r2SCAN+SOC run on iridium platinum germanide (IrPt₃Ge₄) (Pm) finished: density of states within about 0.4 eV of the Fermi energy = 0.261 states/eV per atom
HSE run on Cu2GeS3 (Imm2), Sn substituting for S (next to 2 Cu and 2 Ge), 1 in 15 (remark: doubtful: the average over energy may be far from the value at the Fermi level itself, and can even change the other way) finished: density of states within about 0.4 eV of the Fermi energy = 0.043 states/eV per atom
GGA-PBEsol run on Rh-Co-Cu-Al compound RhCoCuAl₃ (C2), Ni_Rh, 1 in 4 finished: density of states within about 0.4 eV of the Fermi energy = 0.454 states/eV per atom
MS0 run on Fr2CuF6 (Fm-3m) finished: density of states within about 0.4 eV of the Fermi energy = 0.311 states/eV per atom, spin polarization around the Fermi energy = 99.97 %, largest atomic spin magnetic moment = 0.631 μB
HISS run on Ti-Cu-Al compound TiCu₂Al (Fm3̄m), W_Cu, 1 in 16 finished: density of states within about 0.4 eV of the Fermi energy = 0.288 states/eV per atom
GGA-PBEsol run on Chevrel-phase YMo₆Se₈, P_Se (next to 3 Mo and 1 Y), 1 in 16 finished: density of states within about 0.4 eV of the Fermi energy = 0.356 states/eV per atom
GGA-PBEsol run on yttrium ruthenium cobalt silicide (Y₂Ru₃CoSi₄) (P4̄m2), Va_Ru× (site 2 of 3), 30-atom cell finished: density of states within about 0.4 eV of the Fermi energy = 0.501 states/eV per atom
GGA-PBEsol run on hafnium vanadium molybdenum silicide (Hf₂VMo₃Si₃) (Amm2) finished: density of states within about 0.4 eV of the Fermi energy = 0.797 states/eV per atom, ΔH_mix relative to HfMoSi (P6̄2m) and VMoSi (P6̄2m) = 24.64 meV per atom
PBEsol+D3(BJ) run on Ba-Ag-In compound BaAgIn₆ (P4/mmm), Va_Ba×, 32-atom cell finished: density of states within about 0.4 eV of the Fermi energy = 0.362 states/eV per atom
HSE run on hafnium zirconium niobium nitride (Hf₂ZrNbN₄) (Pmm2), Va_Nb×, 32-atom cell finished: density of states within about 0.4 eV of the Fermi energy = 0.237 states/eV per atom
r²SCAN run on Fe2O3 (R-3c) finished: density of states within about 0.4 eV of the Fermi energy = 0.284 states/eV per atom, spin polarization around the Fermi energy = -97.53 %, largest atomic spin magnetic moment = 0.919 μB [lab value: ordered moment = 4.9 μB (α, for Fe)]
GGA-PBEsol run on barium manganese iridium arsenide (BaMnIrAs₂) (I4̄m2), Va_Ba×, 25-atom cell (remark: not the ground state) finished: density of states within about 0.4 eV of the Fermi energy = 0.643 states/eV per atom, spin polarization around the Fermi energy = -19.49 %, net spin magnetization integrated over the cell = 10.83 μB, largest atomic spin magnetic moment = 2.485 μB